Simulation summary

## TaNb2N3 (tantalum niobium nitride) (space group P-6m2), Se at the N position (Se_N) (next to 6 Nb), 1 in 12
DFT-PBE results
remark: doubtful: it includes the strain energy of another functional's geometry
substitution energy: 5.20 eV

## NaTl-type ZnLi (space group Fd-3m), Pb at the Zn position (Pb_Zn), 1 in 16
DFT-PBEsol results
lattice constant a: 6.125 Å
mean distance from the doped site to its 8 nearest neighbours: 2.779 Å
change in volume per atom: 3.166 %

## HfSTe (space group P3m1), sheet, 2 layers
optB86b-vdW results
density of states within about 0.2 eV of the Fermi level: 0.223 states/eV per atom

## Heusler AlMn2V (space group Fm-3m)
DFT (LDA) results
remark: doubtful
density of states within about 0.2 eV of the Fermi level: 0.801 states/eV per atom
mean Fermi velocity: 2.252 10⁵ m/s
spin polarisation near the Fermi level: -71.33 %
largest spin moment on one atom: 1.171 μB
experiment: ordered moment = 1.5 μB (L21, for Mn, 298 K, neutron powder diffraction)

## (3 1 1)-oriented cubic Mg2Ge surface, 17.3 Å film
HSEsol results
electron affinity: 3.67 eV

## HfZrTaS6 (hafnium zirconium tantalum sulfide) (space group Cm), sheet, 2 layers
optB88-vdW results
computed band gap: 0.00 eV

## ZrN, (10-10) film, about 8 Å thick
DFT-PBEsol results
lattice constant a: 3.171 Å
lattice constant b: 5.640 Å
mean distance to the nearest neighbour: 2.228 Å
height between the outermost atoms: 6.690 Å

## AlGa3N2P2 (space group P3m1), Mg at the Al position (Mg_Al), 1 in 4
DFT (LDA) results
computed gap between filled and empty levels: 0.000 eV

## PbSnO2 (space group Pmm2), neutral Pb vacancy (site 1 of 2), 24-atom cell, from the pure elements
SevenNet-l3i5 (machine-learned potential) results
remark: doubtful: it includes the strain energy of another functional's geometry
formation energy: 2.01 eV

## orthorhombic BaH2
HSEsol results
computed smallest direct gap: 4.249 eV

## GaAlO3 (gallium aluminum oxide) (space group R-3)
rSCAN results
remark: doubtful: it includes the strain energy of another functional's geometry
formation energy: -2.68 eV/atom

## La4CuPtO8 (lanthanum copper platinum oxide) (space group Cmmm)
MACE-MPA-0 (machine-learned potential) results
formation energy: -2.77 eV/atom

## ZrO2 (zirconium oxide) (space group Pnma), (0 1 0)-oriented surface, 4.0 Å film
DFT-r2SCAN results
electron affinity: 2.37 eV
experiment: ZrO2 (phase not stated): electron affinity = 2.07 eV

## SnCdTe2 (tin cadmium telluride) (space group R-3m), (11-20)-oriented surface, 8.6 Å film
DFT (LDA) results
density of states within about 0.2 eV of the Fermi level: 0.135 states/eV per atom

## NiRuGeSi (space group P21)
DFT-PBE results
shortest distance between two atoms: 2.412 Å

## GaAl2Sb3 (gallium aluminum antimonide) (space group Imm2)
revPBE+D3 results
computed smallest direct gap: 1.062 eV

## GeSi7 (space group Pm), P at the Si position (P_Si) (site 1 of 7), 1 in 28
DFT-PBEsol results
computed gap between filled and empty levels: 0.000 eV

## (1 0 0)-oriented intermetallic PdNi surface (space group Pmmn), 9.4 Å film
vdW-DF-cx results
remark: doubtful: it includes the strain energy of another functional's geometry
surface energy: 2.42 J/m2

## (0 0 1)-oriented KSbO2 surface (space group C2/c), 9.2 Å film
LAK results
electron affinity: 2.21 eV

## Hf4C3N (space group Pm-3m), neutral interstitial Hf (Hf_i), 32-atom cell
DFT-PBE results
largest shift of a host atom: 0.530 Å

## Y2GeSiO7 (space group Cm), neutral Y monovacancy (V_Y), 33-atom cell
DFT-PBEsol results
net spin moment of the cell: 3 μB
largest spin moment on one atom: 0.417 μB

## (10-10)-oriented cinnabar HgTe surface, 5.5 Å film
DFT-PBE results
surface energy: 0.26 J/m2

## MnP-type PdSi (space group Pnma), Al substituting for Si, 1 in 16
DFT-r2SCAN results
density of states within about 0.4 eV of the Fermi level: 0.243 states/eV per atom

## HfSnSe4, sheet
DFT-PBEsol results
density of states within about 0.4 eV of the Fermi level: 0.216 states/eV per atom

## intermetallic NiFe (space group P4/nmm)
DFT-PBE results
lattice constant a: 2.487 Å
lattice constant c: 7.299 Å
density: 8.428 g/cm³
mean distance to the nearest neighbour: 2.487 Å
shortest distance between two atoms: 2.487 Å
experiment: NiFe (tetrataenite, P4/mmm): density = 8.28 g/cm³

## K9Te3HF2 (space group P-3m1)
DFT-PBEsol results
formation energy: -1.38 eV/atom

## YLaGeI2 (space group R3m), sheet, 2 layers
DFT-HSE06 results
remark: doubtful: the run may have ended in a false, metastable or unconverged electronic or spin state
computed smallest direct gap: 0.502 eV

## (11-20)-oriented Cd2AsCl surface (space group R3m), 8.8 Å film
PBE+D3(BJ) results
computed smallest direct gap: 0.878 eV

## KCsHCl (space group P4mm), neutral H monovacancy (V_H), 32-atom cell, from the pure elements
DFT-PBEsol results
formation energy: 0.80 eV

## (11-20)-oriented GeSnC2 surface (space group R3m), 6.8 Å film
DFT-PBE results
work function: 4.24 eV

## Al2O3 (aluminum oxide) (space group R3m), neutral Al monovacancy (V_Al) (6-fold site), 35-atom cell, Al-rich
PET-OMat-S+D3(BJ) (machine-learned potential) results
formation energy: 11.49 eV

## (11-20)-oriented SnCdSeTe surface (space group R3m), 6.4 Å film
PET-MAD-S 1.6 (machine-learned potential) results
surface energy: 0.17 J/m2